Computed values

Compound, Symmetry, Case, Method, Remark, Result
BaRhSn2Ge, I4mm, 119Sn Mössbauer spectrum, r²SCAN, -, isomer shift at Sn nuclei (CaSnO₃ or SnO₂ standard) 2.13 mm/s; quadrupole splitting (QS) at the Sn site -2.03 mm/s; electric field gradient V_zz at Sn 24.4 ×10²¹ V/m²; Sn-site field-gradient asymmetry parameter 0.06
Ga2Al5, C2/c, -, r²SCAN, -, volume-specific absorption cross-section σ_abs/V of a small sphere in H₂O (400–700 nm) 2.1 μm²/μm³; volume-specific absorption cross-section σ_abs/V of a small sphere in H₂O (700–1350 nm) 0.73 μm²/μm³
MoO₇P₂, No. 14, -, r²SCAN+U, -, mean Bader charge on molybdenum atoms 2.55 e; mean Bader charge on phosphorus atoms 3.90 e; mean Bader charge on oxygen atoms -1.48 e
AgGaI4, I-4, -, HSE, -, computed band gap 3.32 eV
Ti6Ge2As, P-62m, -, r²SCAN, -, imaginary dielectric function ε_2 (interband only) at 0.5 eV 58; imaginary dielectric function ε_2 (interband only) at 0.75 eV 41; imaginary dielectric function ε_2 (interband only) at 1 eV 36; imaginary dielectric function ε_2 (interband only) at 1.25 eV 44; imaginary dielectric function ε_2 (interband only) at 1.5 eV 36; imaginary dielectric function ε_2 (interband only) at 2 eV 16
GaN₅Sr₆, No. 193, -, GW (G0W0@r²SCAN), -, computed E_g^dir 1.28 eV; QP weight at the VBM 0.71; Z factor at the conduction band edge 0.79; computed E_g (with SOC) 1.28 eV; computed minimum direct band gap with spin-orbit coupling 1.28 eV
B₆Fe₂₁V₂, No. 225, -, r²SCAN + spin-orbit coupling, -, spin magnetisation 1.77 T
CeS₇Sr₃, No. 44, -, r²SCAN + spin-orbit coupling, -, hole-band spin splitting 8 meV; conduction-band spin splitting 110 meV
Ga₂NbZr₂, No. 127, -, r²SCAN, "metallic, and in good metals electrons carry most of the heat", bulk-to-shear modulus ratio 1.52; longitudinal wave velocity 5.73 km/s; S-wave velocity V_S 3.39 km/s; Debye velocity 3.76 km/s; T_Debye 420 K; minimum phonon thermal conductivity 0.98 W/(m K)
VO₂ (vanadium dioxide), No. 29, -, r²SCAN+U, -, effective density of states in the valence band at 300 K 1.4e+20 per cm³; ΔE to next VB (same spin) 0.09 eV; energy offset to the valence-band maximum of the other spin channel 1.50 eV
Bi₂Cs₃Y, No. 72, -, r²SCAN+rVV10, -, mean Bader charge on cesium atoms 0.68 e; mean Bader charge on yttrium atoms 1.61 e; mean Bader charge on bismuth atoms -1.83 e
Pd3CuZn4, P4/mmm, -, r²SCAN, -, PDOS(E_F) of palladium 4d orbitals per eV per atom of Pd 0.16; PDOS(E_F) of copper 3d orbitals per eV per atom of Cu 0.069; PDOS(E_F) of zinc 3d orbitals per eV per atom of Zn 0.007
IrNiRh₂, No. 139, -, r²SCAN, "metallic, and in good metals electrons carry most of the heat", bulk-to-shear modulus ratio 1.83; longitudinal wave velocity 5.81 km/s; S-wave velocity V_S 3.27 km/s; Debye velocity 3.63 km/s; T_Debye 459 K; minimum phonon thermal conductivity 1.2 W/(m K)
GaS₈W₄, No. 216, -, r²SCAN, -, plasma frequency 1.01 eV; root-mean-square Fermi velocity 1.01 ×10⁵ m/s; resistivity–mean free path product (ρλ) 51.2 ×10⁻¹⁶ Ω m²; current spin polarisation P -100 %
Ru₃W, No. 221, -, r²SCAN, -, G 179 GPa; tensile modulus 455 GPa; ν 0.27; density 14.4 g cm⁻³; inverse volume compressibility 334 GPa; universal anisotropic index 0.70
Ca₂Ge₄IrPt, No. 38, -, r²SCAN, -, elastic stiffness constant C44 26.7 GPa; elastic stiffness constant C55 27.2 GPa; elastic stiffness constant C66 65.9 GPa